Calculated properties

Hf2WAl3 [R-3m]
functional: r²SCAN+SOC
V/N: 17.4 A^3/atom

ordered Mg₀.₅Zn₀.₅Se [No. 160], pressurized to 3 GPa
functional: r²SCAN
V/N: 23.3 A^3/atom